Calculated properties

compound & symmetry & method & net magnetization [μB/atom] \\
\hline
Co2Pt5Ni3 & C2/m & DFT (PBEsol) & 0.79 \\